Computed values

oxygen vacancy in amorphous In–Ga–Zn–O (In:Ga:Zn = 5:1:6), number of atoms: 162, sample index: 4 by DD-PBE0 (remark: a learned potential made the glass; not checked against measurements) → long-range migration enthalpy E_m from the ground-state site, q = +2 1.27 eV
an O vacancy in amorphous In-Ga-Zn oxide (In:Ga:Zn = 1:1:2), 162-atom sample no. 2 by DD-PBE0 (remark: a learned potential made the glass; not checked against measurements) → long-range migration enthalpy E_m from the ground-state site, q = +2 1.40 eV